| compound | symmetry | case | theory | longest distance from In to its first shell of neighbours [Å] | change in volume [%] |
|---|---|---|---|---|---|
| thortveitite-type indium germanate | C2/m, monoclinic | at 10 GPa | PBE | 2.199 | -6.914 |